{"compound": "a free-standing (100) film of 6 cation layers cut from rutile (P42/mnm) SnO2", "system": "2×1 cell, with 1 NH3 taken up on each face per 30 Å² cell", "method": "r2SCAN+rVV10", "remark": "not checked against measurements", "surface stress along the cell's 6.40 Å edge (positive if tensile) [N/m]": 3.48, "surface stress perpendicular to the cell's 6.40 Å edge (positive if tensile) [N/m]": -0.31, "magnitude of the shear surface stress along the cell's 6.40 Å edge [N/m]": 0.00}